Calculated properties

spinel ZnGa2O4 (Fd-3m, No. 227) by r2SCANh => calculated Eg 4.22 eV
corundum-type Ga2O3 by DFT (r2SCAN) => calculated smallest direct band-gap energy Eg,dir 3.81 eV [experimental value: smallest direct gap 5.32 eV (corundum)]
tetragonal Ag2InGaTe4 (I-4, No. 82) by DFT (r2SCAN) => volume per atom 32.4 Å³/atom
tetragonal LaYMg4Si4 (P4/mmm, No. 123), non-spin-polarized by DFT (r2SCAN) => calculated density 3.47 g/cc, cohesion energy 3.83 eV atom⁻¹, density of states at the Fermi level 0.31 per eV per atom
tetragonal ErIr2Si (I4_1/amd, No. 141), non-spin-polarized by DFT-PBE => ΔEf -1.01 eV atom⁻¹
ErHf2B6 (P6/mmm) by DFT-PBE => volume per atom 10.5 Å³/atom
monoclinic TlFeS2 (Cc, No. 9) by DFT (r2SCAN) => net magnetic moment μ 0.00 μ_B/atom
tetragonal KBH4 by DFT (r2SCAN) => r2SCAN high-frequency relative permittivity 2.28